pristine am-InGaZnO4 surface, surface Zn atom (bonded to 3 O, and to O of the adsorbate; 1.6 Å below the adsorbate-free surface's top heavy atom) beside reacted HCOOH (split into CHO2 (on In and Zn) and H (on O)), at a coverage of 0.86/nm²; PBEsol ΔSCF on r²SCAN+rVV10 geometries (remark: its lab check passed, but had no case like this; one small patch, and a learned potential made the glass; other products may be lower); core-level Zn 2p3/2 binding-energy shift (relative to the substrate's own line): 0.48 eV